PBEsol run on Mg2Zn4Se5Te (P3) finished: Debye temperature (elastic) = 242.6 K
PBEsol run on ZrMoNiSi₃ (Amm2) finished: Debye temperature (elastic) = 480.4 K
MACE-MPA-0 (machine-learned potential) run on In3AlAsSb3 (Pm) finished: Debye temperature (elastic) = 199.8 K
PBEsol run on In₂Ga₃N₅ (R3m) finished: Debye temperature (elastic) = 475.7 K